First-principles data

With LDA, we obtain for MnHfF6 [R-3, no. 148] a net magnetic moment of 0.62 μB/atom.
With r2SCAN+rVV10, we obtain for MnAl2TiO6 [R3, no. 146] ((0001) plane strained biaxially by +0.5%) (remark: not the ground state) a largest spin moment on one atom of 4.216 μB, an energy relative to the unstrained cell of 0.735 meV/atom and a mean in-plane stress, positive in tension of 2.485 GPa.
With PBEsol, we obtain for CuIrNiAl [Pmmm, no. 47] a formation energy of -0.38 eV/atom.
With HSE06, we obtain for VRuGa [P63/mmc] a calculated band gap of 0.00 eV.